ordered Hf₀.₇₅Ti₀.₂₅S₂ (space group P2), Sn(Hf) defect (site 2 of 3), 1 in every 6 substituted by r2SCAN → substitutional energy 4.24 eV
Cd₂HgZnTe₄ (space group R3m), Li(Hg) defect, 1 in every 4 substituted by PET-OMAD-S (machine-learned potential) → substitutional energy -0.98 eV
In2Ga2P3As (space group Amm2), Si substituting for In, 1 in 8 by PET-OMat-S (machine-learned potential) → substitutional energy 0.44 eV
U₂PN₂ (space group P3̄m1), As(P) defect, 1 in every 6 substituted by LDA (remark: doubtful: it includes the strain energy of another functional's geometry) → substitutional energy 0.44 eV
SrCuSi₃ (space group I4mm), In(Si) defect (5-fold site), 1 in every 27 substituted by MACE-MPA-0 (machine-learned potential) → substitutional energy 0.40 eV
ScIn4N5 (space group Cm), Si substituting for In (site 4 of 4), 1 in 12 by PBEsol → substitutional energy -2.36 eV
wurtz-stannite Cu₂FeSiS₄, Ge(Si) defect, 1 in every 4 substituted by HSE06 (remark: doubtful: it includes the strain energy of another functional's geometry) → substitutional energy 0.97 eV
ScTiNi₄Al₂ (space group P4/mmm), Zr(Ti) defect, 1 in every 4 substituted by PBEsol → substitutional energy 0.19 eV